Simulation summary

Crystal  Symmetry  System  Method  Remark  Result
F/Si(100)-(2×1) (two F per dimer, one on each atom)  -  one impact of a neutral 25 eV Ar atom, incident along the normal, on a line that passes 1.31 Å from Si 2.5 Å below the top and 0.63 Å from Si 3.9 Å below the top, slab at 0 K  r2SCAN meta-GGA  not checked against measurements; one trajectory, not a mean  lasting energy change (of the relaxed slab holding the Ar and whatever left it, at rest, over the untouched slab and the free projectile) 5.05 eV
polar Pca2₁ orthorhombic HfO2  -  biaxial strain -3% in the (101) film plane, domain-wall-free switching along the path that swaps polar and spacer layers  HSE06 on r2SCAN+rVV10 geometries  not checked against measurements; may be too low, as this method's own top may lie elsewhere  polarization switching barrier 8.8 meV per formula unit
bare Rh(111)  -  Co atom (bonded to 5 C; one of 2 alike) of intact adsorbed dicobalt hexacarbonyl tert-butylacetylene, coverage 1.01 per nm²  r2SCAN+rVV10  at best metastable, as a reacted form is lower  minimum Co–C bond length 1.74 Å; Co-C bond length (max) 2.02 Å; vertical position with respect to the top non-H surface atom prior to adsorption 2.3 Å
gallium–yttrium neutral-atom pair in isolation  -  b = 0 trajectory on the lowest electronic state found, as a function of relative translational energy  scalar-relativistic r2SCAN  not checked against measurements  distance of closest approach at 1 eV 2.055 Å; distance of closest approach at 3 eV 1.902 Å; distance of closest approach at 10 eV 1.641 Å; distance of closest approach at 30 eV 1.371 Å; distance of closest approach at 100 eV 1.078 Å; distance of closest approach at 300 eV 0.829 Å
clean (0001) surface of ruthenium  -  reaction Hthd → C11H19O2* + H* (by C-H scission; Hthd = 2,2,6,6-tetramethyl-3,5-heptanedione (enol)), 1.57 nm² surface unit cell, gas-phase pressure of 10 Pa  transition-state theory on r2SCAN+rVV10  this method missed its lab check on sticking probabilities; assumes that the H is carried off  log10 of net reaction events per site per second at 150 °C, disregarding competing reactions 4.3; log10 of net reaction events per site per second at 250 °C, disregarding competing reactions 4.2; log10 of net reaction events per site per second at 350 °C, disregarding competing reactions 4.2; log10 of net reaction events per site per second at 450 °C, disregarding competing reactions 4.2
aqueous conversion of [VOF3(H2O)2] (distorted octahedral, singlet) to [VOF3(H2O)] (square pyramidal, singlet)  -  reaction balanced with liquid water  r2SCAN-D4/SMD//B3LYP-D4 with no outer waters  not checked against measurements  standard Gibbs free energy change at 25 °C 4.8 kJ/mol
β-Si3N4  -  interstitial platinum (Pt_i), q = -1, S = 1/2, approximately C_3h symmetry  DD-PBE0 on HSE06 geometries  this charge is never the stable one  integrated spin density summed over all N sites 0.50 electrons; integrated spin density summed over all Pt sites 0.37 electrons; integrated spin density summed over all Si sites 0.13 electrons
bare Co(0001)  -  ordered monolayer of the alcohol C8H18O (R-OH → RO* + ½ H2, R = octyl), 3.81 molecules per nm², 1 per cell  r2SCAN+rVV10 on rev-vdW-DF2 geometries  this kind of calculation missed its lab check; such changes were mostly too negative  WF shift vs. uncoated substrate -1.86 eV
acetic acid adsorbed on bare bixbyite Y2O3(111)  -  associative (non-dissociative) adsorption at 0.52 nm⁻²  RPBE-D3//r2SCAN+rVV10  at best metastable, as a reacted form is lower in r2SCAN+rVV10  E_slab+ads − E_slab − E_ads,free -1.05 eV
neutral Si–O bond hydrolysis in Si(OSiH3)2Cl–OSiH3 (SiO2 cluster model) in water  -  associative pathway in pure water, 3 extra explicit H2O  r2SCAN-D4/SMD//B3LYP-D4  this method missed its lab check  activation free energy at 25 °C (largest rise from the reactants or any earlier minimum) 58.6 kJ/mol; log10 of the Eyring rate constant per bond (s⁻¹) in pure water at 25 °C 2.5
pristine aluminum (111) substrate  -  Br atom (bonded to Al of the surface) of reacted HBr (split into Br (on Al) and H (on Al)), surface coverage 0.91 nm⁻²  r2SCAN ΔSCF on r2SCAN+rVV10 geometries  its lab check passed, but had no case like this; other products may be lower  Br 3d5/2 binding energy (referenced to the Fermi level, calibrated to one measured line) 68.39 eV
α-quartz SiO2  P3221  Sn on Si's site next to interstitial H, charge +1, C1 symmetry, local vibrational mode: the 2nd highest of 2, a bend or wag of H across its bond to O  r2SCAN meta-GGA  may lie within the host's longitudinal optical band  mode frequency (harmonic) 1244 cm⁻¹
gas-phase reaction Si(CH3)3(N(CH3)2) + Si(OH)3(Si(OH)3) → Si(CH3)3(Si(OH)3) + Si(OH)3(N(CH3)2)  -  second reactant: a molecular model of an oxygen vacancy, which is an Si-Si bond; surface modeled: silica  ωB97X-D3(BJ)  -  r(Si–N) of the reacting bond in the first reactant 1.74 Å; MBO of the reacting Si–N bond in reactant 1 1.07; Hirshfeld charge q_Si in reactant 1 0.41 e; second-reactant Si-Si bond length for the bond that reacts 2.32 Å; Mayer bond order (MBO) of the second reactant's reacting Si–Si bond 0.88; Hirshfeld charge q(Si) at the reaction centre of the second reactant 0.42 e
single Y atom on free-standing graphene with a divacancy co-doped by N and O alternating over its 4 rim sites  -  -  RPBE on r2SCAN+rVV10 geometries  not checked against measurements; leaving the opening costs more  energy barrier for passing through the monolayer from the landing site 2.04 eV
tetragonal Pd3Ca2Sb4  I4/mmm  structure optimized with r2SCAN  r2SCAN + spin-orbit coupling + Boltzmann transport with a constant mean free path  the same calculation in r2SCAN missed its lab check; a component's sign depends on the scattering that is assumed; may not be converged; so anisotropic that a polycrystal's value can lie far from the mean  normal Hall coefficient at 295 K (low field along a, negative for n-type conduction) 2.71 ×10⁻¹⁰ m³/C; 295 K low-field ordinary Hall coefficient (B along c, electrons negative, holes positive) 0.890 ×10⁻¹⁰ m³/C; direction-averaged ordinary low-field Hall coefficient RH at 295 K (negative for electrons) 2.10 ×10⁻¹⁰ m³/C
GaAs  -  missing arsenic atom neighboring interstitial hydrogen (V_As–H_i), Q = +1, S = 1/2, point group ~Cs  r2SCAN on HSE06 geometries  this charge is never the stable one  integrated spin density summed over all As sites 0.29 electrons; integrated spin density summed over all Ga sites 0.62 electrons; integrated spin density summed over all H sites 0.09 electrons